Simulation summary

complex of WOClF₃ with Al(CH₃)₂F formed when WOF₄ and Al(CH₃)₂Cl exchange ligands in the gas phase, singlet
functional: ωB97X-D3(BJ) (ωB97X-V for some structures)
relative entropy at 298 K and 1 bar (vs. separated reactants): -181.3 J/(mol K)